Simulation summary

According to PBEsol, orthorhombic TaPd₂ (#71) ((001) biaxial strain, ε = +3.6%) (remark: without LO-TO splitting) has a highest phonon wavenumber at q = 0 (without LO–TO splitting) of 209 cm-1.